{"compound": "IrPt4Ni5", "space_group": "P4/mmm", "system": "Pd substituting for Pt (site 2 of 2), 12.5% Pd", "method": "PBEsol", "density of states within about 0.4 eV of the Fermi level [states/eV per atom]": 1.521, "spin polarisation near the Fermi level [%]": -19.33, "net spin moment of the cell [μB]": 4.985, "largest spin moment on one atom [μB]": 0.667}